Q: What does r²SCAN give for Mg₂SnHgO₄ in R3m?
A: The average DOS within approximately ±0.2 eV of the Fermi level is 0.026 states/eV per atom.